Computed values

ordered Sn0.75Si0.25C in P-43m, neutral Va_C, supercell of 32 atoms by GGA-PBEsol → average outward displacement of the defect's nearest neighbors -0.051 angstrom, largest displacement magnitude among host-lattice atoms 0.135 angstrom
ordered In0.125Ga0.25Al0.625N in P-42m, neutral In_Al (site 2 of 2), supercell of 32 atoms by GGA-PBE → average outward displacement of the defect's nearest neighbors 0.198 angstrom, largest displacement magnitude among host-lattice atoms 0.200 angstrom
TiWC in P3m1, (11-20)-oriented surface, 4.5 Å thick layer by GGA-PBE → work function φ 3.64 eV
TiSiO4 (titanium orthosilicate) in P21, (001)-oriented surface, 4.8 Å thick layer by GGA-PBE → conduction band minimum below the vacuum level 5.33 eV